We ran r2SCAN on NiVTe2 [Pmna] and found that its calculated density is 6.57 g cm⁻³, its signed distance to the hull of all other phases (positive above) is 14 meV/atom, its cohesive energy (E_coh) is 3.88 eV/atom and its DOS(EF) is 0.18 per eV per atom. We ran r2SCAN on TiNbSbO6 [Pna2_1] and found that its calculated density is 5.13 g cm⁻³, its signed distance to the hull of all other phases (positive above) is 58 meV/atom and its cohesive energy (E_coh) is 5.98 eV/atom.